First-principles data

D022 TaPt3, (112) surface plane, slab: large
functional: the study of adsorption in BEEF-vdW (on RPBE's structures)
σ_BEEF-vdW(ΔE_ads(C)): 0.30 eV
σ_BEEF-vdW(ΔE_ads(O)): 0.18 eV
σ_BEEF-vdW(ΔE_ads(C) − ΔE_ads(O)): 0.43 eV